First-principles data

atomic H adsorbed on Sc/Si-terminated ScSi(010) (axes c < a < b) was studied in rev-vdW-DF2 (remark: this method missed its lab check), where its formation energy (against H2(g)) equals -0.38 eV.

H interstitial in amorphous In-Ga-Zn-O (In:Ga:Zn = 3:2:1) (mean over sites, Fermi level at the conduction band minimum, against ½H2) was studied in DD-PBE0 (remark: a learned potential made the glass; not checked against measurements), where its formation energy (charge +1) equals -0.46 eV and its formation energy (charge -1, counting only the hydride at -1) equals 0.86 eV.